Calculated properties

Within DFT-PBEsol, PbSi2CGe2 (space group P3m1, no. 156) (+3% biaxial strain parallel to (11-20), zero out-of-plane strain) is found to have a minimum optical phonon frequency ω_min at the Γ point (imaginary modes negative) of 57.89 cm^-1.

ordered Cs0.5Rb0.5VAs2 (space group F-43m, no. 216) was studied in PET-MAD-S 1.6 (machine-learned potential), where its minimum optical phonon frequency ω_min at the Γ point (imaginary modes negative) equals -38.17 cm^-1.

Within DFT-PBEsol, BeZn2STeSe (space group C2, no. 5) is found to have a minimum optical phonon frequency ω_min at the Γ point (imaginary modes negative) of 59.22 cm^-1, a mean clamped-ion dielectric constant of 7.279 and an isotropically averaged refractive index n(λ → ∞) of 2.698.

Within DFT-HSE06, Cd4Zn2SeS3Te2 (space group C2, no. 5) (-4.5% biaxial strain parallel to (001), zero out-of-plane strain) is found to have a minimum optical phonon frequency ω_min at the Γ point (imaginary modes negative) of 24.53 cm^-1.

Within DFT-HSE06, RbO2F2 (space group C2/m, no. 12) is found to have a minimum optical phonon frequency ω_min at the Γ point (imaginary modes negative) of -72.37 cm^-1.

Ba2Sr2P2O (space group I4/mmm, no. 139) was studied in MACE-MPA-0 (machine-learned potential), where its minimum optical phonon frequency ω_min at the Γ point (imaginary modes negative) equals 55.20 cm^-1.

EuOH (space group R-3m, no. 166) (-4.5% biaxial strain parallel to (0001), zero out-of-plane strain) was studied in DFT-PBEsol, where its minimum optical phonon frequency ω_min at the Γ point (imaginary modes negative) equals 100.1 cm^-1.

Ca2AsH (space group P-3m1, no. 164) was studied in DFT (LDA), where its minimum optical phonon frequency ω_min at the Γ point (imaginary modes negative) equals -456.5 cm^-1.

ordered AgGaSe0.5S0.5Te (space group C2, no. 5) (+1% biaxial strain parallel to (001), zero out-of-plane strain) was studied in DFT-r2SCAN, where its minimum optical phonon frequency ω_min at the Γ point (imaginary modes negative) equals 24.89 cm^-1.

CsAlTe2 (space group C2, no. 5) was studied in PET-OMAD-S (machine-learned potential) (remark: doubtful), where its minimum optical phonon frequency ω_min at the Γ point (imaginary modes negative) equals 18.49 cm^-1.

Within DFT-HSE06, BaAuSn (space group P63/mmc, no. 194) is found to have a minimum optical phonon frequency ω_min at the Γ point (imaginary modes negative) of 30.66 cm^-1.

Within DFT-PBEsol, ordered In0.8Al0.2P0.2As0.8 (space group Imm2, no. 44) (+1% strain applied along the [100] axis) is found to have a minimum optical phonon frequency ω_min at the Γ point (imaginary modes negative) of 44.26 cm^-1.

Within DFT-r2SCAN, Fe7Pd (space group Im-3m, no. 229) is found to have a minimum optical phonon frequency ω_min at the Γ point (imaginary modes negative) of 140.8 cm^-1.

Mn3Ir (space group Pm-3n, no. 223) was studied in SevenNet-0 (machine-learned potential) (remark: not the ground state), where its minimum optical phonon frequency ω_min at the Γ point (imaginary modes negative) equals 61.67 cm^-1.

Within DFT-HSE06, Ti4NbCo (space group P4/mmm) is found to have a minimum optical phonon frequency ω_min at the Γ point (imaginary modes negative) of 104.0 cm^-1.

Within DFT-PBEsol, Co2NiCu3Sn6 (space group R-3) (at 8 GPa) is found to have a minimum optical phonon frequency ω_min at the Γ point (imaginary modes negative) of 82.17 cm^-1.

KLiMgSe2 (space group I-4m2, no. 119) was studied in DFT-PBEsol, where its minimum optical phonon frequency ω_min at the Γ point (imaginary modes negative) equals 61.49 cm^-1, its mean clamped-ion dielectric constant equals 4.361, its isotropically averaged refractive index n(λ → ∞) equals 2.088 and its birefringence Δn (n_e − n_o) equals -0.074.

Within PET-OMAD-S (machine-learned potential), KMg4SbBi2 (space group P4/mmm) (+2.4% uniaxial strain along [001]) is found to have a minimum optical phonon frequency ω_min at the Γ point (imaginary modes negative) of 42.09 cm^-1.

ordered Ge0.75Si0.25C (space group Pm, no. 6) was studied in GFN1-xTB (tight binding) (remark: doubtful: it relaxed to a cell whose proportions differ from the given one's by over 8%), where its minimum optical phonon frequency ω_min at the Γ point (imaginary modes negative) equals 74.92 cm^-1.

Within PET-MAD-S 1.6 (machine-learned potential), In4Ga2P3Bi3 (space group Pmm2, no. 25) (remark: metallic, and in good metals electrons carry most of the heat; the lattice part leaves out scattering by electrons, so may be too high) is found to have a minimum optical phonon frequency ω_min at the Γ point (imaginary modes negative) of 24.57 cm^-1, a directionally averaged lattice thermal conductivity κ_L at 300 K of 3.266 W/m-K and a mean phonon thermal conductivity κ_ph at 300 K, excluding phonon-isotope scattering of 3.275 W/m-K.

Sn3MgO4 (space group Amm2, no. 38) ([010]–[100] shear strain: +3%) was studied in r2SCAN+rVV10, where its minimum optical phonon frequency ω_min at the Γ point (imaginary modes negative) equals 84.48 cm^-1.

Within HSE06+D3(BJ), 1T-TaSe2 (space group P-3m1, no. 164) is found to have a minimum optical phonon frequency ω_min at the Γ point (imaginary modes negative) of 165.5 cm^-1.

Within DFT-r2SCAN, Fe4Ir (space group I4/m, no. 87) (+1% strain applied along the [110] axis) is found to have a minimum optical phonon frequency ω_min at the Γ point (imaginary modes negative) of 161.5 cm^-1.

Within DFT-PBEsol, Ba2H3Cl (space group P-3m1, no. 164) is found to have a minimum optical phonon frequency ω_min at the Γ point (imaginary modes negative) of 72.74 cm^-1, a mean clamped-ion dielectric constant of 4.460, an isotropically averaged refractive index n(λ → ∞) of 2.112 and a birefringence Δn (n_e − n_o) of -0.161.

KYPo2 (space group P63/mmc, no. 194) was studied in PET-MAD-S 1.6 (machine-learned potential), where its minimum optical phonon frequency ω_min at the Γ point (imaginary modes negative) equals 24.22 cm^-1.

ordered MoS0.5SeTe0.5 (space group Pm, no. 6) was studied in HSE06+D3, where its minimum optical phonon frequency ω_min at the Γ point (imaginary modes negative) equals 108.7 cm^-1.

NaAgAu2Se2 (space group C2/m, no. 12) was studied in PET-OMat-S (machine-learned potential), where its minimum optical phonon frequency ω_min at the Γ point (imaginary modes negative) equals -52.69 cm^-1.

BiSb3SeTe5 (space group Pm, no. 6) (constrained to the InSb3SeTe5 lattice) was studied in r2SCAN+D3(BJ), where its minimum optical phonon frequency ω_min at the Γ point (imaginary modes negative) equals 38.20 cm^-1.

Within PET-OMAD-S (machine-learned potential), Ba2HgGe (space group Fm-3m, no. 225) (constrained to the Sr2HgGe lattice) is found to have a minimum optical phonon frequency ω_min at the Γ point (imaginary modes negative) of 66.80 cm^-1.

Ge3Sn6C (space group R3m, no. 160) (at 1.5 gigapascals) was studied in DFT-r2SCAN, where its minimum optical phonon frequency ω_min at the Γ point (imaginary modes negative) equals 26.66 cm^-1.

Within DFT-PBEsol, CaY2O4 (space group Cmcm, no. 63) is found to have a minimum optical phonon frequency ω_min at the Γ point (imaginary modes negative) of 31.29 cm^-1, a mean clamped-ion dielectric constant of 4.215 and an isotropically averaged refractive index n(λ → ∞) of 2.053.

Within DFT-PBEsol, CsCuSe (space group Cmcm, no. 63) is found to have a minimum optical phonon frequency ω_min at the Γ point (imaginary modes negative) of 22.14 cm^-1, a mean clamped-ion dielectric constant of 4.585 and an isotropically averaged refractive index n(λ → ∞) of 2.141.